Computed values

Within rev-vdW-DF2, trigonal Mo2WS4Se2 (P3m1, no. 156) (+0.75% uniaxial strain along [1-100]) is found to have a hole effective mass (harmonic mean over directions) of 0.921 m_0, a strain energy of 0.605 meV per atom and a uniaxial stress (+ tensile, − compressive) of 1.465 GPa.

Within LDA+U, Y2Mn2O7 (Fd-3m) is found to have a hole effective mass (harmonic mean over directions) of 1.507 m_0 and a maximum atom-resolved spin moment of 3.045 μB.

Within PBE+D3(BJ), SnPtS4 (C2/m) (+1.5% biaxial strain in the (001) plane) (remark: doubtful) is found to have a hole effective mass (harmonic mean over directions) of 0.727 m_0.

orthorhombic CaSrSi (Pnma, no. 62) (+1% biaxial strain in the (001) plane) was studied in r2SCAN meta-GGA, where its hole effective mass (harmonic mean over directions) equals 0.494 m_0, its strain energy equals 1.153 meV per atom and its average in-plane stress (σxx + σyy)/2 (tensile > 0) equals 0.645 GPa.

cubic ordered Sn0.5Si0.5O2 (F-43m, no. 216) was studied in PBE+U (remark: doubtful), where its hole effective mass (harmonic mean over directions) equals 2.499 m_0.

Within rev-vdW-DF2, monoclinic MoSeTe (Pm, no. 6) (+0.8% biaxial strain in the (001) plane) is found to have a hole effective mass (harmonic mean over directions) of 1.484 m_0, a strain energy of 1.479 meV per atom and an average in-plane stress (σxx + σyy)/2 (tensile > 0) of 1.369 GPa.

tetragonal Zr2HfSiO8 (I-4, no. 82) was studied in DFT (PBE), where its hole effective mass (harmonic mean over directions) equals 2.049 m_0.

orthorhombic ordered Hf0.25Zr0.75O2 (C222, no. 21) (+3% biaxial strain in the (100) plane) was studied in DFT (PBE), where its hole effective mass (harmonic mean over directions) equals 2.055 m_0, its strain energy equals 13.29 meV per atom and its average in-plane stress (σxx + σyy)/2 (tensile > 0) equals 4.884 GPa.

Within DFT-LDA, Ga5Al3Se8 (P3m1) is found to have a hole effective mass (harmonic mean over directions) of 0.277 m_0.

tetragonal TaSbO5 (I4mm, no. 107) (at 2 GPa) was studied in r2SCAN meta-GGA (remark: doubtful), where its hole effective mass (harmonic mean over directions) equals 1.444 m_0.

Within BLYP, Sc4InN5 (R-3m) is found to have a hole effective mass (harmonic mean over directions) of 0.417 m_0.

Within DFT-LDA, In2SeS (Pmn21) (at 2 GPa) is found to have a hole effective mass (harmonic mean over directions) of 0.313 m_0.